Task: estimate the GGA-PBE result for P4Si3 in No. 176.
Answer: heat of formation 0.1 eV/atom

Q: What does rSCAN give for C substituting for N (C_N) (site 3 of 3) in Hf4N5Ti in No. 166 (20% C doping)?
A: The electronic density of states near the Fermi level (within about 0.4 eV) is 0.292 states/eV per atom.